DFT results

1. KGaS<sub>2</sub> (I-42d): SCAN formation enthalpy -1.19 eV/atom